Simulation summary

Compound & Symmetry & Case & Theory & Remark & Result \\
\hline
diamond cubic Si & - & substitutional In dopant paired with a substitutional Se dopant (In_Si–Se_Si), charge 0, spin 1/2, about C3v symmetry, nucleus: Si with 4 Si at 2.35 to 2.36 Å, 5.82 Å from the atom with the most spin, mean of 3 alike & PBEsol on HSE06 geometries & probably depends on the cell's size & Voronoi atomic spin population ρ 0.005 electrons \\
zinc-blende SiC & - & substitutional Al impurity at the Si site paired with a substitutional Al impurity at the Si site (Al_Si–Al_Si), 3C polytype, charge -1, spin 1/2, about C2v symmetry, nucleus: Si with 4 C at 1.87 to 1.90 Å, 4.78 Å from the atom with the most spin, mean of 2 alike & DD-PBE0 on HSE06 geometries & - & Voronoi atomic spin population ρ 0.008 electrons \\
NbP (0 0 1) surface & I4_1md & NbAs-type structure, 17.2 Å slab, relaxed in the 1×1 cell, cut between atomic planes 1.91 Å apart, with Nb outermost on one side and P on the other, on the side cut with Nb outermost, for the outermost P atom & r²SCAN & r2SCAN probably overstates the clean faces' magnetism; the clean faces are a reconstruction, which may need heat to form & vertical shift from the bulk lattice site (positive towards the vacuum) 0.72 Å; in-plane displacement from the bulk position 1.67 Å; q_Bader -1.12 e; minimum P-Nb distance 2.517 Å \\
Ga vacancy near the interface between SiO2 and GaN(1-100) & - & depth 4.3 Å in GaN from interface 2, 4 N nearest neighbours & TASK & one site in one model; the defect moves or rebonds away from this site; not converged with the cell's size; the same calculation in HSE06 missed its lab check & effective electron correlation energy, U_eff, of the defect in charge state +3 1.34 eV; effective electron correlation energy, U_eff, of the defect in charge state +2 -0.33 eV; effective electron correlation energy, U_eff, of the defect in charge state +1 -0.22 eV \\
an O vacancy near the interface of nitrided SiO2 on 4H-SiC(11-20) & - & 4.6 Å into the amorphous SiO2 from interface 1, at a site bonded to 2 Si, Fermi level at the VBM of 4H-SiC, against O2 molecules & r²SCAN & one site in one model; not checked against measurements & ΔE_f, charge state +2 6.45 eV; ΔE_f, charge state +1 7.06 eV; ΔE_f, charge state 0 5.47 eV \\
monoclinic HfO2 & P21/c & Os on Hf's site, charge -1, spin 1/2, about C1 symmetry, nucleus: O with 3 Hf at 2.13 to 2.24 Å and 1 Os at 2.21 Å, 2.21 Å from the atom with the most spin & r2SCAN on HSE06 geometries & - & ¹⁷O C_Q -2.34 MHz; Voronoi atomic spin population ρ 0.016 electrons \\
buckled-dimer Si0.5Ge0.5(100)p(2×2) surface without adsorbates & - & C atom (bonded to 2 C and O) of intact adsorbed acetylacetone (enol), coverage 0.82 × 10¹⁴ cm⁻² & r2SCAN ΔSCF on r2SCAN+rVV10 geometries & not checked against measurements; one random arrangement of the alloy & initial-state part of the C 1s shift (relative to C bonded to O and 2 C in gaseous Hacac, 1.31, 1.38 and 1.49 Å from its heavy neighbours) 0.00 eV \\
β-Ga2O3 & C2/m & Li on Ga's site next to Sn on Ga's site, charge 0, spin 1/2, on the Ga site with 6 O at a mean 2.00 Å and the Ga site with 6 O at a mean 2.00 Å, about C1 symmetry, nucleus: O with 2 Ga at 1.80 Å and 1 Li at 1.97 Å, 2.91 Å from the atom with the most spin & r2SCAN on HSE06 geometries & in a test radical the isotropic part was over 25% off the all-electron value & ¹⁷O hyperfine coupling (A_xx + A_yy + A_zz)/3 -13.9 MHz; ¹⁷O dipolar hyperfine coupling T (A∥ = a_iso + 2T) -12.4 MHz \\